Computed values

At the r2SCAN on r2SCAN+rVV10 geometries level, an S atom (bonded to 3 Ru of the surface) of adsorbed atomic S on pristine ruthenium (0001) substrate (adsorbed at a surface density of 0.99 × 10¹⁴ per cm²) shows a Bader atomic charge q(S) in the electronic ground state of -0.46 e, a S Bader charge (core-hole state, incl. hole charge) of -0.44 e and an increase in the adsorbate's Bader electron population with the core hole (an overestimate of the charge transfer) of 0.98.
At the r2SCAN ΔSCF on r2SCAN+rVV10 geometries level, a surface N atom (bonded to 5 Zr; level with the surface's top heavy atom; one of 13 alike) of bare ZrN (100) substrate (remark: its lab check passed, but had no case like this) shows a N 1s binding energy (referenced to the Fermi level, calibrated to one measured line) of 396.90 eV, a N 1s CLS relative to the substrate component of -0.40 eV, a ΔBE_initial(N 1s) vs. substrate peak of -0.26 eV and a final-state relaxation term in BE(N 1s) − BE(substrate N 1s) of -0.14 eV.
According to HSE06 (relaxed in HSE06), oxygen interstitial defect in amorphous In-Ga-Zn oxide of metal composition In:Ga:Zn = 4:1:1 (where, in charge state 0, a peroxide bond joins an O with 2.15 and 2.37 Å bonds to In and an O with 2.15, 2.28 and 2.38 Å bonds to In) (remark: a learned potential made the glass; not checked against measurements, and a related check on crystals missed; one site in one model) has an effective electron correlation energy (U) of -0.98 eV.
According to r2SCAN meta-GGA, Ti in P63/mmc (in shear on (10-10) along [-12-10], other stresses relaxed) (remark: in r2SCAN the structure is unstable, or nearly so, even before it's strained) has a shear-induced dilatation at 12.2% shear strain of 0.0 % and a shear-induced dilatation at 14% shear strain of -0.1 %.
At the PBEsol ΔSCF on r2SCAN+rVV10 geometries level, an O atom (bonded to C and Hf; accepting an H bond from O; one of 4 alike) of intact adsorbed Hf(OEt)4 on hydroxylated α-Al2O3(0001), with 15.3 bridging OH per nm² (coverage 0.73 per nm²) (remark: not checked against measurements) shows a core-level O 1s binding-energy shift (relative to O bonded to C and Hf in gaseous Hf(OEt)4) of -0.75 eV.
At the r2SCAN+rVV10 level, a surface Ni atom (bonded to 4 Si, and to Br of the adsorbate; 0.2 Å above the adsorbate-free surface's top heavy atom) beside intact adsorbed SiBr4 on clean (010) face of orthorhombic NiSi (Pnma, shortest axis b) (adsorbed at a surface density of 0.89 × 10¹⁴ per cm²) (remark: the thin slab distorts; the surface is metastable, as it has a lower form; at best metastable, as a reacted form is lower) shows a shortest Ni–Si bond length of 2.24 Å, a largest bonded Ni–Si distance of 2.36 Å and a surface–adsorbate Ni–Br bond length of 2.57 Å.
According to optB86b-vdW on r2SCAN geometries, solute Si atoms in trigonal Nb2N in P-31m (element-rich limits at μi = μi(pure element) or where a vacancy formation energy reaches zero, other compounds neglected) (remark: not checked against measurements; a lower, disordered structure isn't counted; this route is in doubt) has an equilibrium activation energy for diffusion by the interstitial mechanism, relative to its most stable site (Nb-rich limit) of 3.72 eV and an equilibrium activation energy for diffusion by the interstitial mechanism, relative to its most stable site (N-rich limit) of 4.29 eV.
At the r2SCAN+rVV10 level, OH adsorbed on NH2/NH3-terminated AlN(0001), 3 NH2 and 1 NH3 per 4 top Al atoms (1.00 intact molecules per nm²) (remark: not checked against measurements; the slab has an unscreened polarization field) shows an Ead (negative values indicate attraction to the surface) of -0.77 eV.
At the r2SCAN+rVV10 level, a surface Mo atom (bonded to O and 10 Mo, and to Cl of the adsorbate; 1.1 Å below the adsorbate-free surface's top heavy atom; one of 4 alike) beside reacted TiCl4 (split into Cl2Ti (on Mo and O) and 2 × Cl (on Mo)) on Mo(110), with half a layer of O in threefold hollows (2×1) (coverage 0.89 per nm²) (remark: other products may be lower) shows a Mo-O bond distance of 2.15 Å, a d_min(Mo–Mo) of 2.60 Å, a longest Mo–Mo bond length of 3.18 Å and a surface–adsorbate Mo–Cl bond length of 2.50 Å.
At the ωB97M-V without VV10//ωB97X-D3(BJ) level, gaseous Mg(OMe)2 (name: dimethoxomagnesium) (remark: not checked against measurements) shows a mean static electronic polarisability of 8.22 Å^3.
At the transition-state theory on optB88-vdW//r2SCAN+rVV10 level, H2 adsorbed on a full inhibitor layer of acetic acid (bound by AcOH → C2H3O2* + ½ H2; 7.4 per nm²) on bare W(110) (1.48 nm² cell) (remark: r2SCAN+rVV10 missed its lab check on layers' densities and losses) shows a log10 of the molecular desorption rate constant in s⁻¹ at 150 °C of 12.5, a log10 of the molecular desorption rate constant in s⁻¹ at 250 °C of 12.4, a log10 of the molecular desorption rate constant in s⁻¹ at 350 °C of 12.3 and a log10 of the molecular desorption rate constant in s⁻¹ at 450 °C of 12.3.
According to ωB97M-V//ωB97X-D3(BJ), gaseous Rh(chd) (name: (1,3-cyclohexadiene)rhodium) has a Rh 4d character of the vertically ionized orbital of 53 %, a C 2p character of the vertically ionized orbital of 39 %, a fraction of the orbital vacated by vertical ionization not spanned by the occupied free-atom shells of 4 % and a r.m.s. radius of the orbital that loses an electron on vertical ionisation of 1.8 Å.